DFT results

Calculations on a substitutional Mn impurity (Mn_W) in cubic W [Im-3m] with PBEsol (remark: it's magnetic in only some functionals) yield a local magnetic moment of the Mn defect atom along the cell's of 2.05 μB. With RPBE, we obtain for substitutional Mn on the Al site (Mn_Al) in cubic Al3Sc [Pm-3m] a local magnetic moment of the Mn defect atom along the cell's of 3.18 μB. With RPBE, we obtain for a substitutional Mn impurity (Mn_Ir) in cubic Ir [Fm-3m] a local magnetic moment of the Mn defect atom along the cell's of 2.90 μB. Calculations on substitutional Mn on the Si site (Mn_Si) in orthorhombic TiSi2 [Fddd] (a < b < c axis setting) with RPBE yield a local magnetic moment of the Mn defect atom along the cell's of 2.95 μB.